Computed values

Q: What does GGA-PBE give for $\mathrm{Al_{Si}}$ in wurtzite SiC (1 in 18) (remark: doubtful)?
A: The net spin moment of the cell is 0.271 μB and the largest spin moment on one atom is 0.019 μB.